According to r²SCAN, Hf3NbPd8 (Immm) has an atomic volume of 16.6 Å³ per atom.

According to PET-OMat-S (machine-learned potential), LaInAlGe2 (P3m1) has an elastic stiffness c44 of 38.36 GPa, a Poisson's ratio (Voigt–Reuss–Hill average) of 0.279, a polycrystalline longitudinal sound velocity of 4.050 km/s, a polycrystalline shear wave velocity of 2.243 km/s and a Debye temperature (elastic) of 254.7 K.

At the r²SCAN level, Zn3CdC4N8 (R-3m) shows an atomic volume of 11.3 Å³ per atom.

At the GGA-PBEsol level, Y3SnC (Pm-3m) shows a Poisson's ratio (Voigt–Reuss–Hill average) of 0.196, a polycrystalline longitudinal sound velocity of 5.525 km/s, a polycrystalline shear wave velocity of 3.397 km/s and a Debye temperature (elastic) of 394.9 K.

According to GGA-PBEsol, CaLaPdAg (F-43m) has a minimum optical phonon frequency ω_min at the Γ point (imaginary modes negative) of 51.48 cm^-1, an electron-phonon coupling parameter of 0.495 and a mean free path of electrons at 300 K of 5.107 nm.

At the r2SCAN+rVV10 level, HfZr2WN4 (Pmm2) shows a near-Fermi-level density of states (DOS, window half-width ≈ 0.2 eV) of 0.357 states/eV per atom.

According to DD-r2SCANH, MgMoN2 (P63/mmc) ((10-10) in-plane biaxial strain of +1.5%) has a calculated minimum direct energy gap of 2.171 eV.

At the HSE level, WMo7 (I4/mmm) (remark: doubtful: it includes the strain energy of another functional's geometry) shows a formation energy of 0.00 eV atom⁻¹.

At the PBEsol+D3(BJ) level, BeCd3Se4 (I-42m) shows a calculated band gap of 1.13 eV.

At the r²SCAN level, RbGaPH (P63mc) shows an electron band mass of 0.16 m_0.

At the GGA-PBEsol level, HfIrSn (F-43m) shows a Debye temperature (elastic) of 232.8 K.

According to rigid-ion Morse (force field), Mg6TiO8 (Fm-3m) (uniaxial strain ε = +1.5% along [001]) has a minimum optical phonon frequency ω_min at the Γ point (imaginary modes negative) of 151.4 cm^-1.

According to PET-OMat-S (machine-learned potential), full-Heusler TaFe2Al (Fm-3m) (+1.6% biaxial strain in the (110) plane) has a strain energy of 8.827 meV/atom and an average in-plane stress (tensile positive) of 6.656 GPa.

At the SCAN level, Pb3SnS4 (R-3m) (at 4 GPa) shows an atomic volume of 24.3 Å³ per atom.

At the DFT-LDA level, V2MoCr (F-43m) (-1.5% biaxial strain in the (001) plane) shows a near-Fermi-level density of states (DOS, window half-width ≈ 0.2 eV) of 0.768 states/eV per atom, a mean magnitude of the group velocity on the Fermi surface of 5.483 10⁵ m/s, a strain energy of 8.786 meV/atom and an average in-plane stress (tensile positive) of -7.310 GPa.

At the optB86b-vdW level, ScTiAl6 (P-6m2) shows a formation energy of -0.37 eV atom⁻¹.

At the MS1 level, Mg2AuGaSe4 (I-42m) (at 2 GPa) shows an atomic volume of 24.5 Å³ per atom.

According to r²SCAN, Ru5Ge (P2/m) (uniaxial strain ε = +2% along [010]) (remark: without LO-TO splitting) has a highest-frequency Γ mode without LO–TO splitting of 245 cm^-1.

According to MACE-MPA-0 (machine-learned potential), LaRh2Si2C (I4/mmm) has a bulk modulus B of 151 GPa.

According to GGA-PBEsol, La3AuIn2 (P4/mmm) has a formation energy of -0.59 eV atom⁻¹.

According to DFT-LDA, W2Rh (Fd-3m) (remark: without LO-TO splitting) has a highest-frequency Γ mode without LO–TO splitting of 277 cm^-1.

According to r2SCAN+rVV10, WPtS2Se2 (C2/m) has an atomic volume of 20.3 Å³ per atom.

At the Stillinger-Weber (force field) level, Hg2Zn4SeTe5 (P3m1) shows a Voigt–Reuss–Hill shear modulus of 18.93 GPa, a modulus of elasticity (Hill average) of 50.44 GPa, an elastic stiffness c11 of 76.76 GPa, an elastic stiffness c12 of 38.18 GPa, an elastic stiffness c13 of 35.45 GPa and an elastic stiffness c33 of 79.97 GPa.

According to HSE, RhCu2Al (P4/mmm) has a calculated band gap of 0.00 eV.